First-principles data

Mg2Sc3Pd4, (0001)-cut slab, slab thickness of about 9 Å, indexed in the ordered cell, Sc atoms nearest the surface replaced with Zr
functional: HSEsol
near-Fermi-level density of states (DOS, window half-width ≈ 0.2 eV): 0.708 states/eV per atom

ordered Hf0.5Zr0.25Ti0.25N (space group No. 166), (11-20) slab, 6.3-Å-thick slab
functional: r2SCAN
remark: doubtful
near-Fermi-level density of states (DOS, window half-width ≈ 0.2 eV): 0.518 states/eV per atom

TiTaIr2 (space group No. 123), (110) slab, 10.2-Å-thick slab
functional: LDA
near-Fermi-level density of states (DOS, window half-width ≈ 0.2 eV): 0.756 states/eV per atom

SrPdSb (space group No. 187), (11-20) slab, 4.5-Å-thick slab
functional: HSE06
near-Fermi-level density of states (DOS, window half-width ≈ 0.2 eV): 0.763 states/eV per atom

Ba2IrNiZn6 (space group No. 166), (11-20) slab, 6.6-Å-thick slab
functional: r2SCAN
near-Fermi-level density of states (DOS, window half-width ≈ 0.2 eV): 0.498 states/eV per atom

Ti4Ru5Ge (space group No. 123), (101) slab, 11.9-Å-thick slab
functional: PBEsol
near-Fermi-level density of states (DOS, window half-width ≈ 0.2 eV): 0.486 states/eV per atom

ZrPt2Si2 (space group No. 129), (100) slab, 5.8-Å-thick slab
functional: r2SCAN
near-Fermi-level density of states (DOS, window half-width ≈ 0.2 eV): 0.554 states/eV per atom

ZrCo2P2, (100)-cut slab, slab thickness of about 7 Å, indexed in the ordered cell, Co atoms nearest the surface replaced with Mn
functional: HSE06
near-Fermi-level density of states (DOS, window half-width ≈ 0.2 eV): 0.302 states/eV per atom
spin polarisation of the electronic states near the Fermi level: -17.56 %
maximum local spin moment: 3.550 μB

Ir2Pt (space group P-3m1), (0001) surface, 13.4 Å film
functional: PBEsol
near-Fermi-level density of states (DOS, window half-width ≈ 0.2 eV): 1.428 states/eV per atom

Si3C (space group No. 63), (001) slab, 10.0-Å-thick slab
functional: r2SCAN
near-Fermi-level density of states (DOS, window half-width ≈ 0.2 eV): 0.228 states/eV per atom

ScAu8Ag2, (100)-cut slab, slab thickness of about 14 Å, indexed in the ordered cell, Ag atoms nearest the surface replaced with Li
functional: r2SCAN
remark: doubtful
near-Fermi-level density of states (DOS, window half-width ≈ 0.2 eV): 0.239 states/eV per atom

Ag2AsS3 (space group No. 44), (010) slab, 5.7-Å-thick slab
functional: r2SCAN+D3(BJ)-ATM
near-Fermi-level density of states (DOS, window half-width ≈ 0.2 eV): 0.171 states/eV per atom